First-principles data

r²SCAN predicts that the (101) surface of CaPd4In2 (I4/mcm) (11.6 Å film) has a surface energy γ of 1.18 J m⁻². HSE predicts that the (100) surface of PdAu6In2 intermetallic (C2/m) (slab thickness = 8.9 Å) (remark: doubtful: it includes the strain energy of another functional's geometry) has a surface energy γ of 0.91 J m⁻². optPBE-vdW gives the (110) surface of Ti3FeN (Cmcm) (11.4 Å film) (remark: doubtful: it includes the strain energy of another functional's geometry) a surface energy γ of 2.41 J m⁻². PET-OMAD-S (machine-learned potential) gives the (110) surface of MgTi2Mo (P4/mmm) (6.8 Å film) a surface energy γ of 1.73 J m⁻². MACE-MPA-0 (machine-learned potential) gives the (101) surface of MnCo5Ga4 (P4/mmm) (11.1 Å film) a surface energy γ of 2.25 J m⁻². GGA-PBEsol gives the (110) surface of zirconium nitride (Zr6N5) (C2/m) (slab thickness = 13.9 Å) a surface energy γ of 2.44 J m⁻². r²SCAN predicts that the (110) surface of Zr2InAl (Pmmm) (10.0 Å film) has a surface energy γ of 1.47 J m⁻². r²SCAN predicts that the (101) surface of NiRb2Br4Cl2 (I4/mmm) (slab thickness = 5.8 Å) has a surface energy γ of 0.10 J m⁻². GGA-PBEsol gives the (110) surface of HoOH (F-43m) (3.7 Å film) a surface energy γ of 0.95 J m⁻². PET-OMat-S (machine-learned potential) gives the (010) surface of niobium titanium carbide (NbTi5C6) (C2/m) (slab thickness = 9.2 Å) a surface energy γ of 3.30 J m⁻². r²SCAN predicts that the (100) surface of lanthanum silver oxide (La2Ag2O5) (C2/m) (slab thickness = 12.3 Å) has a surface energy γ of 0.66 J m⁻². GGA-PBEsol predicts that the (10-10) surface of Sc6MnAs2 (P-62m) (18.7 Å film) has a surface energy γ of 1.19 J m⁻². GAM predicts that the (100) surface of CsTiSeS2 (P-1) (10.8 Å film) (remark: doubtful: it includes the strain energy of another functional's geometry) has a surface energy γ of 0.18 J m⁻². r²SCAN gives the (11-20) surface of Mn3Fe4 intermetallic (R3m) (slab thickness = 4.9 Å) (remark: not the ground state) a surface energy γ of 1.90 J m⁻². GGA-PBEsol predicts that the (110) surface of ordered Rb0.2Na0.8I (C2/m) (slab thickness = 8.8 Å) has a surface energy γ of 0.22 J m⁻². r²SCAN gives the (001) surface of CoCu8 (I4/mmm) (5.3 Å film) a surface energy γ of 1.80 J m⁻². GGA-PBEsol predicts that the (11-20) surface of LuLaO2 (R-3m) (6.7 Å film) has a surface energy γ of 1.56 J m⁻². MACE-MPA-0 (machine-learned potential) gives the (100) surface of ScZr2Ni2 intermetallic (P4/mbm) (slab thickness = 10.9 Å) a surface energy γ of 1.51 J m⁻². SOGGA predicts that the (101) surface of hafnium cobalt phosphide (Hf4CoP) (P4/mcc) (slab thickness = 8.1 Å) (remark: doubtful: it includes the strain energy of another functional's geometry) has a surface energy γ of 2.22 J m⁻². PET-OMat-S (machine-learned potential) gives the (100) surface of TaCo4Al3 (I4/mmm) (10.2 Å film) a surface energy γ of 1.95 J m⁻². HISS predicts that the (001) surface of Y2Pt2In3 intermetallic (C2/m) (slab thickness = 13.6 Å) (remark: doubtful: it includes the strain energy of another functional's geometry) has a surface energy γ of 1.19 J m⁻². r²SCAN gives the (010) surface of iridium antimonide (IrSb2) (P2_1/c) (slab thickness = 13.1 Å) a surface energy γ of 1.19 J m⁻². r2SCAN+D3(BJ)-ATM gives the (010) surface of Ba2RuO2Se2 (C2/m) (8.0 Å film) (remark: doubtful: it includes the strain energy of another functional's geometry) a surface energy γ of 0.81 J m⁻². PET-OMat-S (machine-learned potential) gives the (110) surface of RhPt2Ni2Al5 intermetallic (P4/mmm) (slab thickness = 4.2 Å) a surface energy γ of 1.45 J m⁻².